Calculated properties

Task: estimate the r²SCAN result for a neutral Zr$_\text{Ti}$ center (next to 8 Si, 2 Ti and 2 Zr) in monoclinic Si$_{6}$Ti$_{3}$V$_{2}$Zr (space group Pm, monoclinic) (24-atom cell).
Answer: mean outward displacement of first-shell atoms from the defect site 0.043 Å and largest host-atom relaxation distance 0.104 Å

Q: What does r²SCAN give for a neutral Vac$_\text{Sn}$ center in orthorhombic S$_{3}$SeSnZr (space group Imm2, orthorhombic) (24-atom cell)?
A: The mean outward displacement of first-shell atoms from the defect site is -0.300 Å and the largest host-atom relaxation distance is 2.157 Å.

Task: estimate the r²SCAN result for a neutral Zr vacancy in ZrTiCu2Si4 (space group P4mm) (32-atom cell).
Answer: mean outward displacement of first-shell atoms from the defect site -0.038 Å and largest host-atom relaxation distance 0.104 Å

Task: estimate the r²SCAN result for a neutral Zn$_\text{Y}$ center in tetragonal In$_{6}$YZn (space group P4/mmm, tetragonal) (32-atom cell).
Answer: mean outward displacement of first-shell atoms from the defect site -0.080 Å and largest host-atom relaxation distance 0.145 Å

Q: What does r²SCAN give for a neutral Nb$_\text{Pd}$ center in tetragonal Nb$_{6}$PdTa (space group I4/mmm, tetragonal) (32-atom cell)?
A: The mean outward displacement of first-shell atoms from the defect site is -0.005 Å and the largest host-atom relaxation distance is 0.021 Å.

Q: What does r²SCAN give for a neutral Vac$_\text{Ba}$ center (site 2 of 2) in tetragonal Ba$_{4}$Bi$_{3}$KO (space group I4/mcm, tetragonal) (36-atom cell)?
A: The mean outward displacement of first-shell atoms from the defect site is 0.737 Å and the largest host-atom relaxation distance is 0.737 Å.

Task: estimate the r²SCAN result for a neutral Vac$_\text{O}$ center in trigonal NOTi$_{6}$ (space group P-31c, trigonal) (64-atom cell).
Answer: mean outward displacement of first-shell atoms from the defect site 0.019 Å and largest host-atom relaxation distance 0.025 Å

Task: estimate the r²SCAN result for a neutral Si$_\text{V}$ center in hexagonal CSiV$_{2}$ (space group P6$_{3}$/mmc, hexagonal) (32-atom cell).
Answer: mean outward displacement of first-shell atoms from the defect site -0.024 Å and largest host-atom relaxation distance 0.077 Å